{"formula": "AgMo6S8", "sg": "R-3", "case": "(3-1-21) surface", "xc": "DFT (r2SCAN)", "γ_surf [J m-2]": 0.64}
{"formula": "CaAu12Pb3Bi2", "sg": "No. 44", "case": "(101) face", "xc": "DFT (r2SCAN)", "γ_surf [J m-2]": 0.67}